Simulation summary

Crystal & Space group & Theory & Result \\
\hline
Ni6ScSi6 & P6/mmm & r2SCAN & quadrupole coupling size (Ni) 9.53 MHz; highest NQR line (Ni) 4.89 MHz \\
HgCaBaP2 & Cmc2_1 & r²SCAN+rVV10 & quadrupole coupling size (Ca) 1.12 MHz; highest NQR line (Ca) 0.234 MHz \\